{"compound": "Ag₄RuO₅ (silver ruthenium oxide)", "space_group": "P1̄", "method": "DFT-r2SCAN", "largest local moment [μ_B]": 1.30, "spontaneous magnetization [T]": 0.00, "magnetic energy difference ΔE = E_other − E_FM (lowest-energy other order) [meV per magnetic atom]": -65}